First-principles data

Br2HK (No. 140) | HLE17 | electron effective mass: 0.49 electron masses